Simulation summary

[r²SCAN+U+rVV10 shifted to the HSE06 gap] NaSrMnBr5 (space group C2/c): E_onset (direct absorption, α = 1/μm) = 5.05 eV, theoretical onset–gap separation (E_onset − E_gap) = 0.14 eV, E_onset (direct absorption, α = 10/μm) = 5.59 eV, coefficient of direct absorption for 589 nm light = 0.00 per μm, photovoltaic efficiency limit of a 0.5 μm film from direct optical transitions = 0.0 %
[r²SCAN shifted to the HSE06 gap] RaReH9 (space group P63/mmc): E_onset (direct absorption, α = 1/μm) = 5.72 eV, theoretical onset–gap separation (E_onset − E_gap) = 0.41 eV, E_onset (direct absorption, α = 10/μm) = 6.12 eV, coefficient of direct absorption for 589 nm light = 0.00 per μm, photovoltaic efficiency limit of a 0.5 μm film from direct optical transitions = 0.0 %
[r²SCAN+U shifted to the HSE06 gap] CrAgCaF6 (space group P-31c): E_onset (direct absorption, α = 1/μm) = 5.19 eV, theoretical onset–gap separation (E_onset − E_gap) = 0.18 eV, E_onset (direct absorption, α = 10/μm) = 5.34 eV, coefficient of direct absorption for 589 nm light = 0.00 per μm, photovoltaic efficiency limit of a 0.5 μm film from direct optical transitions = 0.0 %
[r²SCAN+U shifted to the HSE06 gap] LiVO4C (space group P2_1/c): E_onset (direct absorption, α = 1/μm) = 2.87 eV, theoretical onset–gap separation (E_onset − E_gap) = 0.17 eV, E_onset (direct absorption, α = 10/μm) = 3.50 eV, coefficient of direct absorption for 589 nm light = 0.00 per μm, photovoltaic efficiency limit of a 0.5 μm film from direct optical transitions = 5.7 %
[r²SCAN shifted to the HSE06 gap] MgSeO3 (space group Pnma): E_onset (direct absorption, α = 1/μm) = 5.95 eV, theoretical onset–gap separation (E_onset − E_gap) = 0.33 eV, E_onset (direct absorption, α = 10/μm) = 6.13 eV, coefficient of direct absorption for 589 nm light = 0.00 per μm, photovoltaic efficiency limit of a 0.5 μm film from direct optical transitions = 0.0 %
[r²SCAN+U shifted to the HSE06 gap] CoCuF5 (space group C2/c): E_onset (direct absorption, α = 1/μm) = 3.86 eV, theoretical onset–gap separation (E_onset − E_gap) = 0.09 eV, E_onset (direct absorption, α = 10/μm) = 4.57 eV, coefficient of direct absorption for 589 nm light = 0.00 per μm, photovoltaic efficiency limit of a 0.5 μm film from direct optical transitions = 0.2 %
[r²SCAN shifted to the HSE06 gap] Np3NiO10 (space group P-1): E_onset (direct absorption, α = 1/μm) = 3.11 eV, theoretical onset–gap separation (E_onset − E_gap) = 0.21 eV, E_onset (direct absorption, α = 10/μm) = 3.20 eV, coefficient of direct absorption for 589 nm light = 0.00 per μm, photovoltaic efficiency limit of a 0.5 μm film from direct optical transitions = 4.2 %
[r²SCAN shifted to the HSE06 gap] RbK2H3 (space group Immm): E_onset (direct absorption, α = 1/μm) = 4.24 eV, theoretical onset–gap separation (E_onset − E_gap) = 0.01 eV, E_onset (direct absorption, α = 10/μm) = 4.38 eV, coefficient of direct absorption for 589 nm light = 0.00 per μm, photovoltaic efficiency limit of a 0.5 μm film from direct optical transitions = 0.0 %